CaHf2Pd9 (P4/mmm)
functional: r2SCAN meta-GGA
modulus of rigidity: 71.5 GPa
Young's modulus: 186 GPa
ν: 0.30
crystallographic density Dx: 11.6 g/cc
B: 154 GPa
A^U: 0.28

AuGeP (C2)
functional: r2SCAN meta-GGA
modulus of rigidity: 47.6 GPa
Young's modulus: 121 GPa
ν: 0.28
crystallographic density Dx: 8.32 g/cc
B: 77.2 GPa
A^U: 2.4

RuAgZn (P4/nmm)
functional: r2SCAN meta-GGA
modulus of rigidity: 66.6 GPa
Young's modulus: 173 GPa
ν: 0.30
crystallographic density Dx: 10.3 g/cc
B: 144 GPa
A^U: 0.65

Y2NiRh (Amm2)
functional: r2SCAN meta-GGA
modulus of rigidity: 30.6 GPa
Young's modulus: 82.5 GPa
ν: 0.35
crystallographic density Dx: 6.82 g/cc
B: 90.6 GPa
A^U: 0.73

LaSn2Ge (P4/mmm)
functional: r2SCAN meta-GGA
modulus of rigidity: 31.8 GPa
Young's modulus: 81.7 GPa
ν: 0.28
crystallographic density Dx: 7.24 g/cc
B: 63.0 GPa
A^U: 0.38

Ir2PdZn4 (I4/mmm)
functional: r2SCAN meta-GGA
modulus of rigidity: 76.5 GPa
Young's modulus: 200 GPa
ν: 0.31
crystallographic density Dx: 11.9 g/cc
B: 172 GPa
A^U: 0.71

Ti6CoTe2 (P-62m)
functional: r2SCAN meta-GGA
modulus of rigidity: 69.4 GPa
Young's modulus: 177 GPa
ν: 0.27
crystallographic density Dx: 6.44 g/cc
B: 129 GPa
A^U: 0.08

Y2InN (Cmcm)
functional: r2SCAN meta-GGA
modulus of rigidity: 64.7 GPa
Young's modulus: 157 GPa
ν: 0.21
crystallographic density Dx: 6.21 g/cc
B: 91.1 GPa
A^U: 0.15

Sr2RhNbO6 (R-3)
functional: r2SCAN meta-GGA
modulus of rigidity: 53.3 GPa
Young's modulus: 146 GPa
ν: 0.37
crystallographic density Dx: 6.20 g/cc
B: 184 GPa
A^U: 0.70

N2O4 (P2_1/c)
functional: r2SCAN+rVV10
modulus of rigidity: 7.2 GPa
Young's modulus: 18.2 GPa
ν: 0.27
crystallographic density Dx: 2.09 g/cc
B: 13.1 GPa
A^U: 2.1
experimental value: N2O4 (ionic nitrosonium nitrate, orthorhombic, Pna21): bulk modulus 42.3 GPa (298 K, Vinet fit, extrapolated to zero pressure, X-ray diffraction compression); N2O4 (solid, Im-3): density 1.979 g/cm³ (78 K)

Sc2In3Al (Cmmm)
functional: r2SCAN meta-GGA
modulus of rigidity: 46.5 GPa
Young's modulus: 115 GPa
ν: 0.24
crystallographic density Dx: 5.98 g/cc
B: 72.4 GPa
A^U: 0.11

TaTeS (P2_1/m)
functional: r2SCAN+rVV10
modulus of rigidity: 21.9 GPa
Young's modulus: 55.8 GPa
ν: 0.27
crystallographic density Dx: 8.08 g/cc
B: 31.5 GPa
A^U: 4.9

Ca2AuZn (P2_1/m)
functional: r2SCAN meta-GGA
modulus of rigidity: 16.6 GPa
Young's modulus: 44.2 GPa
ν: 0.33
crystallographic density Dx: 5.54 g/cc
B: 42.3 GPa
A^U: 0.39

Ti3ZnAl2 (P4/mmm)
functional: r2SCAN meta-GGA
modulus of rigidity: 76.1 GPa
Young's modulus: 188 GPa
ν: 0.23
crystallographic density Dx: 4.58 g/cc
B: 118 GPa
A^U: 0.97

Ta3S5 (P1)
functional: r2SCAN meta-GGA
modulus of rigidity: 68.0 GPa
Young's modulus: 166 GPa
ν: 0.22
crystallographic density Dx: 8.04 g/cc
B: 93.8 GPa
A^U: 0.33

tetragonal Heusler Rh2FeSb
functional: r2SCAN meta-GGA
modulus of rigidity: 72.3 GPa
Young's modulus: 193 GPa
ν: 0.34
crystallographic density Dx: 10.7 g/cc
B: 196 GPa
A^U: 0.17

CaMg5As4 (P-3m1)
functional: r2SCAN meta-GGA
modulus of rigidity: 31.9 GPa
Young's modulus: 80.7 GPa
ν: 0.26
crystallographic density Dx: 3.45 g/cc
B: 56.4 GPa
A^U: 0.59

WPdPt4 (Pmmm)
functional: r2SCAN meta-GGA
modulus of rigidity: 102 GPa
Young's modulus: 271 GPa
ν: 0.33
crystallographic density Dx: 19.5 g/cc
B: 268 GPa
A^U: 0.59

ScPd6Sb (P4/mmm)
functional: r2SCAN meta-GGA
modulus of rigidity: 57.4 GPa
Young's modulus: 154 GPa
ν: 0.34
crystallographic density Dx: 10.5 g/cc
B: 162 GPa
A^U: 0.91

BiInTe2 (R-3m)
functional: r2SCAN+rVV10
modulus of rigidity: 24.9 GPa
Young's modulus: 61.2 GPa
ν: 0.23
crystallographic density Dx: 7.33 g/cc
B: 36.9 GPa
A^U: 3.2

VCrP2 (Pmc2_1)
functional: r2SCAN meta-GGA
modulus of rigidity: 100 GPa
Young's modulus: 228 GPa
ν: 0.13
crystallographic density Dx: 4.84 g/cc
B: 103 GPa
A^U: 0.57

BaSr2Pt (Cmcm)
functional: r2SCAN+rVV10
modulus of rigidity: 10.1 GPa
Young's modulus: 25.8 GPa
ν: 0.28
crystallographic density Dx: 5.34 g/cc
B: 18.8 GPa
A^U: 0.44

ZrVO4F (C2/m)
functional: r2SCAN meta-GGA
modulus of rigidity: 43.9 GPa
Young's modulus: 118 GPa
ν: 0.35
crystallographic density Dx: 3.97 g/cc
B: 128 GPa
A^U: 2.1

Ba3SeS2 (C2/c)
functional: r2SCAN+rVV10
modulus of rigidity: 25.4 GPa
Young's modulus: 64.1 GPa
ν: 0.26
crystallographic density Dx: 4.55 g/cc
B: 44.4 GPa
A^U: 1.0